Simulation summary

At the HSE06 on r²SCAN geometries level, a Ga atom (bonded to 4 O at 1.80 to 1.94 Å) in amorphous Ga2O3 (no defects, quench #1) (remark: such values missed their lab check; a learned potential made the glass) shows a ⁷¹Ga NMR quadrupolar coupling parameter C_Q of -13.0 MHz.
According to DFT (r2SCAN), a Ga atom (neighbours O at 1.81, 1.83 and 1.84 Å; H at 1.62 Å; nearest metal Zn at 3.03 Å; 1.62 Å from the defect) at an O vacancy holding one H (charge +1; as H on metal; the missing O was bonded to 1 In, 1 Ga and 2 Zn; nearest metals Ga at 1.9 Å, Zn at 2.0 Å, In at 2.1 Å, Zn at 2.6 Å and Ga at 3.5 Å) in a-InGaZnO4 cooled at a rate of 270 × 10¹² K/s (remark: such values missed their lab check; a learned potential made the glass) has a ⁷¹Ga NMR quadrupolar coupling parameter C_Q of -7.4 MHz and a η_Q of 0.77.
According to DFT (r2SCAN), a Ga atom (bonded to 4 O; 3.46 Å from the defect) at interstitial H (charge -1; as a hydroxyl; nearest metals In at 2.5 Å, In at 2.6 Å, Zn at 2.6 Å, Zn at 2.8 Å and In at 2.9 Å) in amorphous phase of In-Ga-Zn-O with 1:1:2 cation stoichiometry (remark: such values missed their lab check; a learned potential made the glass; metals trap two of the electrons, and in HSE06 such forms are almost never as stable as charge +1) has a ⁷¹Ga NMR quadrupolar coupling parameter C_Q of 13.1 MHz and a η_Q of 0.70.
At the HSE06 on r²SCAN geometries level, a Ga atom (bonded to 4 O; 3.98 Å from the defect) at an O vacancy holding one H (charge -1; as H on metal; the missing O was bonded to 1 In, 1 Ga and 2 Zn; nearest metals Zn at 1.6 Å, In at 2.0 Å, In at 2.2 Å, Zn at 2.3 Å and Ga at 3.0 Å) in amorphous phase of In-Ga-Zn-O with 4:2:3 cation stoichiometry (remark: such values missed their lab check; a learned potential made the glass; it may ionize in a larger cell; metals trap two of the electrons, and in HSE06 such forms are almost never as stable as charge +1) shows a ⁷¹Ga NMR quadrupolar coupling parameter C_Q of -14.7 MHz.
At the r²SCAN with semicore states level, a Ga atom (bonded to 4 O at 1.82 to 1.87 Å) in amorphous phase of In-Ga-Zn-O with 2:1:1 cation stoichiometry (no defects, quench #5) (remark: such values missed their lab check; a learned potential made the glass) shows a ⁷¹Ga NMR quadrupolar coupling parameter C_Q of -7.0 MHz.
At the HSE06 on r²SCAN geometries level, a Ga atom (bonded to 4 O; 3.19 Å from the defect) at an O vacancy (charge 0; the missing O was bonded to 1 In, 2 Ga and 1 Zn; nearest metals Ga at 1.6 Å, In at 1.6 Å, Zn at 1.9 Å, Ga at 3.2 Å and Ga at 3.2 Å) in amorphous In-Ga-Zn oxide (In:Ga:Zn = 1:2:1) (remark: such values missed their lab check; a learned potential made the glass; includes a lasting rearrangement of the glass) shows a ⁷¹Ga NMR quadrupolar coupling parameter C_Q of 20.8 MHz.
At the DFT (r2SCAN) level, a Ga atom (bonded to 6 O at 1.94 to 2.06 Å) in amorphous phase of In-Ga-Zn-O with 3:2:1 cation stoichiometry (no defects, quench #2) (remark: such values missed their lab check; a learned potential made the glass) shows a ⁷¹Ga NMR quadrupolar coupling parameter C_Q of 7.0 MHz and a η_Q of 0.79.
According to LAK on r²SCAN geometries, a Ga atom (bonded to 4 O; 3.86 Å from the defect) at an O vacancy (charge +2; the missing O was bonded to 3 Ga; nearest metals Ga at 2.0 Å, Ga at 2.2 Å, Ga at 2.3 Å, Ga at 3.2 Å and Ga at 3.9 Å) in In-Ga-O in the amorphous phase (In:Ga at. ratio 1:5) (remark: such values missed their lab check; a learned potential made the glass) has a ⁷¹Ga NMR quadrupolar coupling parameter C_Q of -18.3 MHz.